Relaxed structures from a DFT study of the gas-phase abstraction Pt(acac)2 + NH2 → Pt(CH3C(O)CHC(CH2)O)(acac) + NH3; acac: acetylacetonate

They can include metastable forms and fragments. Learned potentials proposed many of the starting structures.

The reactants' complex (10 C, 16 H, 1 N, 4 O and 1 Pt atoms, doublet), relaxed in ωB97X-D3(BJ):
32
pbc="F F F"
Pt -0.175 0.106 0.309
C 2.062 0.681 3.882
H 2.83 0.08 4.384
H 2.471 1.675 3.643
H 1.21 0.832 4.563
C 1.566 0.036 2.612
O 0.669 0.707 2.007
C 2.103 -1.199 2.204
H 2.871 -1.635 2.843
C 1.749 -1.923 1.056
C 2.426 -3.236 0.757
H 2.893 -3.181 -0.239
H 3.187 -3.493 1.505
H 1.666 -4.031 0.719
O 0.873 -1.583 0.191
C -2.713 3.478 -0.219
H -3.26 3.412 0.734
H -3.405 3.772 -1.019
H -1.939 4.252 -0.099
C -2.046 2.153 -0.494
O -1.217 1.796 0.406
C -2.368 1.444 -1.664
H -3.091 1.904 -2.337
C -1.855 0.193 -2.044
C -2.3 -0.449 -3.333
H -2.804 -1.4 -3.103
H -1.41 -0.688 -3.935
H -2.979 0.194 -3.907
O -1.011 -0.503 -1.386
N 1.335 -1.288 -3.083
H 1.701 -0.394 -2.729
H 0.959 -1.712 -2.225
